DFT results

Within HSE06 hybrid DFT, HfNb₃WC₅ (hafnium niobium tungsten carbide) [No. 160] is found to have a DOS within ~0.4 eV of EF of 0.243 states/eV per atom.
Within optB86b-vdW, CuAgIrBr6 [R3] is found to have a DOS within ~0.4 eV of EF of 0.769 states/eV per atom, a spin polarisation near the Fermi level of -19.92 % and a largest atomic spin magnetic moment of 0.318 μB.
Within BEEF-vdW, lanthanum on the plutonium site (LaPu) in rock-salt PuBi (1 out of 16) (remark: doubtful) is found to have a DOS within ~0.4 eV of EF of 3.105 states/eV per atom, a spin polarisation near the Fermi level of 46.10 %, a total magnetic moment per cell of 46.6 μB and a largest atomic spin magnetic moment of 5.346 μB.
The (001) surface of YNiO3 [Pnma] (5.1 Å film) was studied in r²SCAN+rVV10, where its IP equals 6.08 eV.